Computed values

interstitial carbon near the interface between amorphous Al2O3 and the underlying amorphous InGa3Zn2O8 (0.8 Å into the amorphous InGa3Zn2O8 from interface 2, bonded to 1 Ga + 2 O at charge +2, bonded to 1 Ga + 1 In + 1 O at charge 0, Fermi level at the VBM of amorphous InGa3Zn2O8, against graphite) was studied in HISS (remark: one site in one model; not checked against measurements), where its defect formation energy E_f for q = +1 equals -0.22 eV and its defect formation energy E_f for q = 0 equals 3.34 eV.
Within r2SCAN+rVV10//rev-vdW-DF2, AlH(CH3)2Cl adspecies on the Al termination of NiAl(100) (remark: the same calculation in rev-vdW-DF2 missed its lab check; a bond is so stretched that an adsorbate may be little more than its pieces; some starts fell apart, so it may be short-lived) is found to have an E_form using solid Al and CH4, HCl and H2 gases as references of -2.40 eV.
an As vacancy near the heterointerface of In0.5Ga0.5As grown pseudomorphically on InP(001) (6.6 Å into the In0.5Ga0.5As from interface 1, at a site bonded to 2 Ga + 2 In, Fermi level at the VBM of In0.5Ga0.5As, against grey As) was studied in r2SCAN (remark: one site in one model; the defect moves or rebonds away from this site; not converged with the cell's size; not checked against measurements), where its defect formation energy E_f for q = -3 equals 4.89 eV.
CHCCHCHCHC adsorbed on the N/Ti-terminated TiN(100) surface was studied in RPBE//rev-vdW-DF2 (remark: the same calculation in rev-vdW-DF2 missed its lab check), where its ΔE_form (ref. CH4(g) and H2(g)) equals 11.13 eV.